DFT results

With r2SCAN meta-GGA, we obtain for the 13 non-hydroxyl O atoms (those within 4 Å of the defect) at interstitial H (charge -1; as a hydroxyl; nearest metals Zn at 2.3 Å, In at 2.4 Å, Zn at 2.4 Å, Zn at 2.5 Å and Zn at 2.8 Å) in InGaZnO4 with an amorphous structure (remark: not checked against measurements; a learned potential made the glass; it may ionize in a larger cell; metals trap two of the electrons, and in HSE06 such forms are almost never as stable as charge +1; includes a lasting rearrangement of the glass; without the cell's charged background, about 0.2 eV higher per unit of positive charge) an average O 1s XPS binding-energy shift (initial-state approximation, referenced to the same atoms without the defect) of 0.12 eV.
With scalar-relativistic MP2, we obtain for the chromium–iodine neutral-atom pair in isolation (lowest-lying state found, classical elastic scattering, repulsive part of the interaction, vs. relative kinetic energy) (remark: not checked against measurements) an elastic momentum-transfer cross section Qm at 100 eV of 4.69 Å², an elastic momentum-transfer cross section Qm at 300 eV of 2.89 Å² and an elastic momentum-transfer cross section Qm at 1000 eV of 1.50 Å².
Calculations on V_N–V_Si in beta-Si3N4 (at the N site with 3 Si neighbors (average distance 1.73 Å), spin moment 3 μB in the +2 charge state and 2 μB in the +1 charge state) with DD-r²SCAN (remark: the same atoms are lower as another defect; the spin is unsure; a real capture probably passes through an excited state; from an extrapolated curve; such barriers missed their lab check, and real ones can be far lower) yield a height of the crossing point above the initial-state minimum in the configuration coordinate diagram, hole capture at q = +1 of 0.01 eV.
Calculations on the gas-phase reaction SiCl3(OH) → SiCl3 + OH with ωB97M-V//PBE0-D3(BJ) (remark: not checked against measurements) yield a reaction enthalpy for bond cleavage at 298 K of 542.3 kJ mol⁻¹, a Gibbs free energy change of the reaction at 298 K and 1 bar of 497 kJ mol⁻¹, a Gibbs free energy change of the reaction at 500 K and 1 bar of 466 kJ mol⁻¹ and a Gibbs free energy change of the reaction at 700 K and 1 bar of 436 kJ mol⁻¹.
Calculations on a free-standing (011) slab of polar orthorhombic (Pca21) ZrO2 with 8 cation layers (P ∥ c, 2 H2O(ads) per face and 1 H⁺ transferred (+ face → − face) per 38 Å² cell) with r²SCAN+rVV10 (remark: not checked against measurements) yield a mean bond distance from O to its 3 nearest-neighbor cations at the surface the polarization points away from of 2.10 Å, an average partial charge (Bader) of O with cation coordination number 3 at the negative polar surface of -1.30 e, a mean bond distance of OH with 1 neighboring cation at the surface with negative polarization charge of 2.08 Å, a mean Bader charge on OH bonded to 1 cation at the negative polar face of -0.69 e, a mean metal–OH distance for OH bonded to 2 metal atoms at the negative polar face of 2.26 Å and a mean Bader charge of μ_2-OH on the face at the negative end of the polarization of -0.73 e.
With HSE06 hybrid DFT, we obtain for C_O–V_O in monoclinic HfO2 (space group P21/c) (charge -1, spin 1/2, on the O site with 4 Hf at a mean 2.20 Å and the O site with 3 Hf at a mean 2.08 Å, about C1 symmetry, nucleus: O with 3 Hf at 2.05 to 2.14 Å, 3.61 Å from the atom with the most spin) a ¹⁷O principal hyperfine coupling constant (smallest in magnitude) of -8.11 MHz, an intermediate-magnitude principal value of the ¹⁷O hyperfine tensor of -8.26 MHz, a ¹⁷O A-tensor eigenvalue of largest magnitude of -16.3 MHz and a core spin-polarisation contribution to A_iso(¹⁷O) of 1.93 MHz.
Calculations on the reaction Si-O + H2O → Si-OH + H-O of one molecule with one Si-O bond in amorphous-phase SiO2 (attack on the Si of an SiO4 unit at one 1.63 Å bond chosen for a low saddle point, leaving O shared by 2 Si with a bridging angle of 117°) with PBE0-D3(BJ) on r²SCAN+rVV10 geometries (remark: a learned potential made the glass) yield a calculated Eg(Γ) before the molecule arrives of 8.30 eV and a calculated HOMO–LUMO gap of the reactant-complex cell at Γ of 7.54 eV.
Calculations on a free-standing (111) slab of monoclinic (P21/c) Hf0.5Zr0.5O2 with 5 cation layers (Hf and Zr ordered in alternating planes, 2 × (O → 2 F) per face per 49 Å² surface cell) with r²SCAN+rVV10 (remark: not checked against measurements) yield an average bond length of 4-fold coordinated O at the surface with the higher vacuum level of 2.19 Å and an average Bader charge of O bonded to 4 cations at the surface with the higher vacuum level of -1.35 e.
Calculations on an O atom (bonded to 1 In, 1 Ga and 1 Zn at 1.82 to 2.08 Å) in amorphous In-Ga-Zn oxide (In:Ga:Zn = 3:2:1) (defect-free, quenched sample 1) with r2SCAN meta-GGA (remark: such values missed their lab check; a learned potential made the glass) yield a ¹⁷O quadrupolar coupling constant C_Q of 5.81 MHz and a quadrupole asymmetry parameter η of 0.22.
Calculations on an N atom (in N2; bonded to N, and to Ni of the surface) of reacted N2O (split into N2 (on Ni) and O (on Al and Ni)) on bare NiAl (110) substrate (surface coverage 1.08 nm⁻²) with r²SCAN on r²SCAN+rVV10 geometries (remark: other products may be lower) yield a ground-state QTAIM charge of N of -0.52 e, a Q_Bader of N (final state, incl. core-hole charge) of -0.82 e and a Bader electron gain ΔN of the adsorbate in response to core ionization (overestimates the transferred charge) of 0.94.
Calculations on the reaction Si-H* + SiH2(NEt2)2 → Si-SiH2(NEt2)* + HNEt2 (ligand exchange on a hydrogen-ended surface) on silicon (111) surface with one Si–H bond per top-layer atom (in-plane supercell area of 1.15 nm²) with RPBE//r²SCAN+rVV10 (remark: not checked against measurements) yield an E_act (adsorbed reactants → TS) of 1.06 eV, a relative energy of the TS (separated reactants = 0) of 1.58 eV, an activation barrier for the reverse reaction, starting from the adsorbed products of 0.68 eV and an effective activation barrier E_eff (maximum height of any state above any preceding state, desorption included) of 1.58 eV.
Calculations on single Mg atom on suspended single-layer 1T-SnS2 with one V_S in the top face with rev-vdW-DF2 on r²SCAN+rVV10 geometries (remark: not checked against measurements; a trap on the path costs more to leave; from below, a trap on the path costs more to leave) yield a top-to-bottom penetration barrier (Eb) from the as-landed adsorbed state of 0.59 eV and a permeation barrier through the sheet from the lower side, relative to the adsorption site where the atom lands of 1.24 eV.